First-principles data

Q: What does r2SCAN with half a core hole give for an O atom (neighbours Ga at 1.89 Å (which has 4 O), Ga at 1.90 Å (4 O), In at 2.28 Å (6 O)) in non-crystalline InGaZnO4 (quenched, defect-free, sample ID 5, 1 eV broadening applied, energy calibrant: measured ZnO peak) (remark: such values missed their lab check; a learned potential made the glass)?
A: The onset energy of the oxygen K-edge NEXAFS spectrum at the 0.25 Mb level is 532.35 eV, the O K-edge XAS centroid (528–548 eV) is 538.75 eV, the oxygen K-edge absorption peak energy (1st of 3 peaks) is 534.8 eV, the energy of the 2nd of 3 maxima in the oxygen K-edge X-ray absorption spectrum is 538.7 eV and the energy of the 3rd of 3 absorption maxima at the oxygen K edge is 545.5 eV.